Computed values

r²SCAN+rVV10 predicts that a freestanding (110)-oriented rutile TiO2 (P42/mnm) film 4 cation layers thick (2×1 cell, with 2 H2O taken up on each face per 38 Å² cell) (remark: not checked against measurements) has an effective coordination number in cation layer 1 (counted from the surface, mean of both faces) of 5.4 and an effective coordination number in cation layer 2 (counted from the surface, mean of both faces) of 5.7. HISS gives interstitial O in amorphous In-Ga-Zn oxide (In:Ga:Zn = 5:1:3) (at a site where it rests at charge 0 as a peroxide ion, with O bonded to In at 2.17 Å, In at 2.21 Å, and O bonded to Zn at 2.00 Å, Zn at 2.07 Å, Zn at 2.19 Å, Fermi level at the conduction band minimum, against ½O2) (remark: a learned potential made the glass; not checked against measurements, and a related check on crystals missed; a single hole may be bound too weakly; one site in one model) a formation energy (charge -1) of -0.39 eV.